[r2SCAN+rVV10] Pd/Ru(0001) (single adatom, B step, triangular microfacet) (remark: this method missed its lab check on metal adatoms; the slab's magnetism may be an artefact): adatom binding energy at the foot of the step, relative to the free atom (negative if bound) = -4.762 eV
[RPBE] single Ni adatom at a close-packed step of fcc Co(100) (remark: the same calculation in r2SCAN+rVV10 missed its lab check on metal adatoms): adatom binding energy at the foot of the step, relative to the free atom (negative if bound) = -3.970 eV
[RPBE] a single Ta adatom at a B step (with a triangular microfacet) of Hf(0001) (remark: the same calculation in r2SCAN+rVV10 missed its lab check on metal adatoms; the adatom is metastable, as it's lower once it enters or rearranges the surface): adatom binding energy at the foot of the step, relative to the free atom (negative if bound) = -6.335 eV
[PBEsol] a single Ru adatom at a close-packed step of Nb(110) (remark: the same calculation in r2SCAN+rVV10 missed its lab check on metal adatoms; the adatom is metastable, as it's lower once it enters or rearranges the surface): adatom binding energy at the foot of the step, relative to the free atom (negative if bound) = -7.853 eV